TASK predicts that BaPbHfZrO₆ [Cm] has a me* of 0.65 m_0.
PBEsol predicts that Tl₄NiPtBr₈ [I4/mmm] has a me* of 0.79 m_0.
PBEsol predicts that Al₅As₄Bi [I4̄] (remark: doubtful) has a me* of 0.31 m_0.
LDA gives Cu₄Mg₂SiGeSe₄S₄ [Amm2] a me* of 0.16 m_0.
PBEsol predicts that Sr₄AsPClBr [P2/m] (remark: doubtful) has a me* of 0.42 m_0.
r²SCAN+SOC predicts that CsAuClF₂ [C2/m] (remark: doubtful) has a me* of 6.55 m_0.
r²SCAN predicts that In₄AsP₃S₈Se₈ [C2] has a me* of 1.21 m_0.
SCAN gives a sheet of Bi2Sb2STe5 [Cm] (1 layer) a me* of 0.11 m_0.
HSEsol predicts that Ra2TeH2 [I4/mmm] has a me* of 0.35 m_0.
r²SCAN+D3(BJ) gives a 2D slab of ZrBrCl [R3m] (3-layer stack) a me* of 0.87 m_0.
r²SCAN gives GaAlNP [Pmc2₁] a me* of 0.27 m_0.
PBEsol gives SrScAgSe₃ [Cmcm] a me* of 0.72 m_0.
PBEsol predicts that Ga₄AlP₄Sb [Cm] has a me* of 0.26 m_0.
r²SCAN+D3(BJ)-ATM predicts that Hg₂Zn₃Se₃Te₂ [Cm] has a me* of 0.05 m_0.
PBEsol predicts that MgAg2TiS4 [I-4] (remark: doubtful) has a me* of 1.08 m_0.
TASK predicts that CsLiMoO₄ [P6₃] (remark: doubtful) has a me* of 6.81 m_0.
r²SCAN gives La₂AlGaO₆ [P2₁/c] a me* of 0.71 m_0.
TM gives La₂BiSbO₄Te₂ [Amm2] a me* of 0.18 m_0.
rev-vdW-DF2 predicts that In2Ga2TeS5 [Cm] has a me* of 0.15 m_0.
PBEsol predicts that SiGe3C4 [Amm2] has a me* of 0.34 m_0.
HSE06+D3(BJ) predicts that W₂Mo₃Se₁₀ [Cm] (remark: doubtful) has a me* of 0.56 m_0.
PBEsol+D3(BJ) gives a 2D slab of Sb₂SSeI₂ [Pm] (2-layer stack) a me* of 0.26 m_0.
rVV10 gives ZrTeS₄ [P2/m] (remark: doubtful) a me* of 0.26 m_0.
LDA gives GaGeO₃ [P3̄1m] a me* of 0.26 m_0.
r²SCAN predicts that Al₃InO₄ [Amm2] has a me* of 0.94 m_0.
EV93 predicts that Mg₂CdZnS₄ [Cm] has a me* of 0.26 m_0.
EV93 predicts that CsCrSe₂ [R3̄m] has a me* of 0.48 m_0.
PBEsol gives Mg2GeSiAs4 [I-4] (remark: doubtful) a me* of 0.11 m_0.
TASK gives a 2D slab of Ga₂TeSe [Pnma] (2-layer stack) (remark: doubtful: the cells may be in different spin or electronic states, so their differences needn't come from the stated change) a me* of 0.29 m_0.
optB88-vdW predicts that Cs₃KRb₂S₆ [Imm2] has a me* of 0.66 m_0.
LAK gives Y4SeS3Te2 [C2] a me* of 0.43 m_0.
HISS predicts that In₃Ga₅Se₄S₄ [Pm] has a me* of 0.26 m_0.